formula; case; theory; remark; shortest bond length Si-Ni [Å]; longest bond length Si-Ni [Å]; bond length Si-Si [Å]; bond length Si-Si (to the adsorbate) [Å]
clean (010)-oriented NiSi surface (Pnma convention, b shorter than a and c); "surface Si atom (bonded to 3 Ni and Si, and to Si of the adsorbate; 0.5 Å above the adsorbate-free surface's top heavy atom) beside intact adsorbed SiH2, surface coverage 0.89 nm⁻²"; r2SCAN+rVV10; "the thin slab distorts; the surface is metastable, as it has a lower form; at best metastable, as a reacted form is lower; a bond of the surface opens"; 2.35; 2.49; 2.40; 2.39